Simulation summary

Task: estimate the DFT (PBEsol) result for AuLiSe (space group P6<sub>3</sub>/mmc) (remark: doubtful).
Answer: calculated density 8.071 g/cm3 and unit-cell parameter c 7.094 Å